compound, symmetry, case, method, theoretical minimum direct band gap [eV]
rhombohedral ScY3O6, No. 146, "[0001] axis strained by +1.6%, remaining dimensions unchanged", r²SCAN+D3(BJ)-ATM, 5.271
C2HCl5, Pnma, +1.6% uniaxial strain along [001], r²SCAN+D4, 4.877